crystal; space group; case; method; result
InGaZnO4; P2/m, no. 10; magnesium at the zinc position neighboring a gallium-site vacancy (Mg_{Zn}–V_{Ga}), Ga and Zn ordered in rows, charge -3; r²SCAN; net Bader charge of one zinc atom located 4.3 Å from the centre of the defect 1.31 e
ZnO; -; magnesium at the zinc position neighboring a zinc-site vacancy (Mg_{Zn}–V_{Zn}), charge -2, atom: Zn with 4 O at 1.88 to 2.05 Å, 3.2 Å from the defect; r²SCAN; "net Bader charge on Zn in the ground state 1.27 e; shift in the QTAIM atomic charge of Zn from its value in the defect-free crystal 0.00 e"